DFT results

Formula	Space group	experiment	Method	Bulk modulus K [GPa]
cubic BaO (barium monoxide)	F-43m, cubic	BaO (6-coordinated, Fm-3m): bulk modulus = 66.2 GPa	GGA-PBEsol	54
monoclinic Ti2TaV3C4	C2, monoclinic	-	PET-OMat-S (machine-learned potential)	192
tetragonal Y3Ru2In	P4/mmm, tetragonal	-	GGA-PBEsol	96
Mo2RuNi	P4/mmm	-	PET-OMat-S (machine-learned potential)	259
rhombohedral LuSc3O6	R3, rhombohedral	-	MACE-MPA-0 (machine-learned potential)	164
tetragonal AgZn2AlTe4	I-42m, tetragonal	-	HSE	47
cubic ZrIrCuAl	F-43m, cubic	-	HSE	177
tetragonal HfPtNi2	P4/mmm, tetragonal	-	GGA-PBEsol	220